Task: estimate the transition-state theory on r²SCAN+rVV10 (no better than guessing on published processes) result for the initial uptake of RuO4 after the inhibitor butylamine (100 Pa; a layer with a one-molecule gap in each cell wherever it stays) on bare Ru(0001) versus amorphous SiO2 with 4.1 OH per nm² (precursor at 10 Pa) (remark: this method missed its lab check on sticking probabilities; first steps on ideal surfaces, not a film's selectivity; one patch of a glass that a learned potential made; the limits are for a further step that takes 1 s or no time; the slab has a lower form; this approach missed its lab check on selectivity; uptake on Ru(0001) may be too high).
Answer: lower limit of log10 of the uptake-rate ratio Ru(0001)/SiO<sub>2</sub> at 150 °C 11.3, lower limit of log10 of the uptake-rate ratio Ru(0001)/SiO<sub>2</sub> at 250 °C 10.0, lower limit of log10 of the uptake-rate ratio Ru(0001)/SiO<sub>2</sub> at 350 °C 9.1, upper end of the range of log10(rate on Ru(0001) / rate on SiO<sub>2</sub>) for uptake at 150 °C 23.4, upper end of the range of log10(rate on Ru(0001) / rate on SiO<sub>2</sub>) for uptake at 250 °C 22.0 and upper end of the range of log10(rate on Ru(0001) / rate on SiO<sub>2</sub>) for uptake at 350 °C 21.1

Q: What does r²SCAN+rVV10 give for one Ag atom on free-standing monolayer 1T-HfSe2 with one Se vacancy in the upper face (at the transition state for passing through) (remark: the spin state depends on the k-mesh)?
A: The Ag magnetic moment (Hirshfeld) is 0.15 μB and the total magnetisation is 1 μB.

Task: estimate the ωB97M-V//ωB97X-D3(BJ) result for Te(NCO)⁻ formation through loss of neutral NCO in DEA to gaseous Te(NCO)<sub>2</sub> (remark: not checked against measurements).
Answer: thermochemical onset at 0 K 0.01 eV

Q: What does rev-vdW-DF2//r²SCAN+rVV10 give for the reaction [C2H3O2]* + Ru(PhEt)(Et-chd) → [C2H3O2]Ru(PhEt)* + Et-chd (Ru(PhEt)(Et-chd) = (1-ethyl-1,4-cyclohexadiene)(ethylbenzene)ruthenium) at a full inhibitor layer of acetic acid (bound by AcOH → C2H3O2* + ½ H2; 5.6 per nm²) on TiN(100) (clean surface) (1.78 nm² cell) (remark: not checked against measurements; from a constrained structure, not a true saddle)?
A: The TS energy relative to separated reactants is 4.87 eV.